With HISS, we obtain for C_O-H complex near the a-SiO2/a-InGaZnO4 interface (within non-crystalline InGaZnO4, 1.7 Å from interface no. 1) (remark: one site in one model; the passivant doesn't stay bonded at the defect; a nearby site is lower; a lower state of another sort isn't counted; includes a wider rearrangement of the stack; an unsure charge correction; its depth differs with its charge; the same calculation in HSE06 missed its lab check) a defect level (+7/-1) above EV of a-InGaZnO4 of 3.21 eV.
With TASK, we obtain for V_O with added S near the a-Al2O3/a-InGaZnO4 interface (within non-crystalline Al2O3, 5.1 Å from interface no. 1) (remark: one site in one model; a metastable level in HSE06; the glass itself may hold the carrier; the same calculation in HSE06 missed its lab check) a defect level (+1/0) above EV of a-InGaZnO4 of 0.30 eV.